Simulation summary

Crystal & Space group & Case & Theory & Remark & Workfunction [eV] \\
\hline
blue gold (AuIn₂) & - & (110) surface, film thickness 4.6 Å & PBE & - & 4.07 \\
MgZnAsCl & No. 156 & ultrathin sheet, 2-layer & r2SCAN+D3(BJ) & doubtful & 2.22 \\
MoAl₁₂ & No. 204 & (001) surface, film thickness 11.3 Å & r²SCAN & - & 4.10 \\
CdI2-type FeI₂ & - & ultrathin sheet, 2-layer & r2SCAN+rVV10 & - & 5.00 \\